Simulation summary

the gas-phase dissociative electron attachment e⁻ + InF3(OMe2) → InF3⁻ + Me2O was studied in B2GP-PLYP-D3(BJ)//ωB97X-D3(BJ) (remark: not checked against measurements), where its thermochemical threshold energy at 0 K equals -1.25 eV.

Within RPBE//rev-vdW-DF2, the loss of one H atom from adsorbed CHCHCHCCHO to the Cu(111) surface, leaving CHCHCHCCO* and H* is found to have an activation barrier from the adsorbed reactant of 0.89 eV.

a Si dangling bond back-bonded to three Si atoms near the HfSiO4/Si(001) interface (0.6 Å into the Si from interface 1, the upper (001) face of Si against HfSiO4, total charge 0, reaction: Si• + H2O → Si-OH + H) was studied in r2SCAN meta-GGA (remark: one path at one site in one model; the released atom ends up bonded, not free; an end point may not be fully relaxed; more than one step, with one saddle converged; not checked against measurements), where its energy of the transition state relative to the neutral dangling bond alone and H2O in the gas equals 0.54 eV.

Within PBE0-D3(BJ)//ωB97X-D3(BJ), the gas-phase ion-pair formation e⁻ + guan → (CH3)2NCNCH(CH3)2⁺ + NiPr⁻ + e⁻ (parent molecule: the neutral radical of the N,N'-diisopropyl-2-dimethylamidoguanidinato ligand) (remark: not checked against measurements) is found to have a thermochemical threshold energy at 0 K of 8.43 eV.

Within r2SCAN-D4//ωB97X-D3(BJ), the gas-phase dissociative ionization e⁻ + BMe2(NH2) → BMe2 + NH2⁺ + 2 e⁻ (remark: not checked against measurements) is found to have a thermochemical threshold energy at 0 K of 16.57 eV.

vacancy-compensated antipolar Pbca-Hf0.5Zr0.5O2 (6.25 cation% Ga, 6.25 cation% Sc, 3.12% of O sites vacant) (fully relaxed, single Hf14Zr14Ga2Sc2O62 SQS) was studied in DFT-LDA (remark: not checked against measurements; a more distorted form of the stress-free polar phase is lower), where its energy relative to the polar Pca21 phase equals -14.0 meV per formula unit.

Within r2SCAN+rVV10, a full inhibitor layer of butyl(dimethylamino)dimethylsilane (bound by SiMe2(nBu)(NMe2) → SiC8H20N* + ½ H2) on bare TiN(100) slab (supercell area 1.78 nm², surface density 1.7 molecules per nm²) (remark: this layer may not form) is found to have a diameter of the widest opening once the most weakly held molecule is removed of 6.0 Å, a fraction of the surface covered by the molecules' van der Waals spheres of 0.88, a diameter of the widest opening of 2.2 Å and a mean height of the molecules' top atoms above the surface of 6.1 Å.

Within r2SCAN ΔSCF on r2SCAN+rVV10 geometries, a surface O atom (bonded to Si, and to Ta of the adsorbate; level with the adsorbate-free surface's top heavy atom; one of 2 alike) beside the adsorbed product of the step O-H* + O-TaCl4* → (O)2TaCl3* + HCl (earlier: TaCl5 binds at O-H and loses Cl as HCl) on OH-terminated amorphous SiO2 (4.1 OH nm⁻²) (areal coverage of 0.69 per square nanometer) (remark: its lab check passed, but had no case like this; one small patch, and a learned potential made the glass; the surface is metastable, as it has a lower form; the product may have lower forms) is found to have a core-level O 1s binding energy (from the vacuum level of the adsorbate-free surface, calibrated to one measured line) of 537.62 eV, a core-level O 1s binding-energy shift (relative to the substrate's own line) of -0.58 eV, an initial-state part of the O 1s shift (relative to the substrate's own line) of 0.17 eV and a final-state (screening) part of the O 1s shift (relative to the substrate's own line) of -0.75 eV.

Within r2SCAN+rVV10, O on N's site in free-standing monolayer ZrNCl (β) is found to have a most stable charge with Fermi level in mid gap of 1 e.

the gas-phase abstraction Zn(CH3)2 + H → Zn(CH2)(CH3) + H2 was studied in r2SCAN-D4//ωB97X-D3(BJ), where its reaction enthalpy at 298 K equals -27.7 kJ/mol.

Within rev-vdW-DF2//r2SCAN+rVV10, the etch step (*Si)GeH3 + HF(g) + H2O(g) → *SiH + GeH3F(g) + H2O(g) (HF breaking the last Ge-Si back bond, with H2O as the proton's relay) on Si(111), with one H on each top Si atom (1.15 nm² cell) (remark: r2SCAN+rVV10 missed its lab check on barriers; the saddle covers only part of the step) is found to have an activation barrier (from the adsorbed state) of 1.82 eV, a transition-state energy (relative to the separated reactants) of 1.14 eV and a reverse barrier (from the adsorbed products) of 1.58 eV.

Within PBEsol + non-self-consistent spin-orbit coupling on rescaled r2SCAN geometries, a free-standing 2.95 nm thick (110) film of RuAl (space group Pm-3m) (14 atomic layers, 300 K, current along [001]) (remark: not checked against measurements; functionals differ widely on its moments) is found to have a ballistic conductance per width of 44.4 G₀/nm, a ballistic conductance per cross-sectional area of 1.17 ×10¹⁵ S/m², a ratio to the bulk's ballistic conductance per area of 0.923 and a ratio to the bulk's conductivity (at the same constant relaxation time) of 0.757.